Computed values

Within HSE06, on the structure from r2SCAN, of the electrons alone, at long wavelengths, tantalum oxynitride (TaON) [C2/m, no. 12] is found to have a birefringence in HSE06 of 0.212 and a refractive index in HSE06 of 2.478.